Formula & System & Theory & Remark & E$_{removal}$ (easiest site found, any ligands from the surface) [eV] \\
\hline
m-HfO$_2$(-111) with 2.3 terminal and 2.3 bridging OH nm⁻², after Cl substitution of 4.6 OH nm⁻² & removal of one surface atom as HfCl4(g), 1.31 nm² cell & r2SCAN+rVV10 & not checked against measurements; an upper bound & 8.06 \\
initially clean RuAl(110) after adsorption of 12.0 Br atoms per nm² & removal of one surface atom as RuBr4(g), 1.00 nm² cell & RPBE//r2SCAN+rVV10 & not checked against measurements; a rebuilt layer, which a real surface needn't reach; an upper bound; r2SCAN+rVV10's magnetism here may be an artefact & 2.65 \\
initially bare Si0.5Ge0.5(100), with buckled dimers (p(2×2)), after adsorbing 1.6 HCl per nm² & removal of one surface atom as GeH(g), 1.23 nm² cell & HSE06//r2SCAN+rVV10 & not checked against measurements; an upper bound; one random arrangement of the alloy & 5.86 \\
pristine MgO(100) after adsorption of 2.8 HCl/nm² & removal of one surface atom as MgCl2(g), 1.41 nm² cell & RPBE//r2SCAN+rVV10 & not checked against measurements; a rebuilt layer, which a real surface needn't reach; an upper bound & 1.57 \\
initially bare InP(110), after adsorbing 6.1 HF per nm² & removal of one surface atom as InF(g), 1.47 nm² cell & r2SCAN+rVV10 & not checked against measurements; an upper bound & 3.45 \\
initially bare wurtzite ZnO(10-10) slab with 4.5 adsorbed HF per nm² & removal of one surface atom as ZnF2(g), 1.34 nm² cell & rev-vdW-DF2//r2SCAN+rVV10 & not checked against measurements; a rebuilt layer, which a real surface needn't reach; an upper bound & 3.99 \\
rearranged bare (010)-oriented beta-Ga$_2$O$_3$ surface that has adsorbed 5.1 × 10¹⁴ HBr molecules/cm² & removal of one surface atom as GaBr3(g), 1.37 nm² cell & RPBE//r2SCAN+rVV10 & not checked against measurements; a rebuilt layer, which a real surface needn't reach; an upper bound & 1.57 \\
(2×1)-reconstructed Si(100) with one Cl on every dimer atom after Cl→F exchange of 5.1 per nm² & removal of one surface atom as SiF(g), 1.18 nm² cell & rev-vdW-DF2//r2SCAN+rVV10 & not checked against measurements; an upper bound & 5.56 \\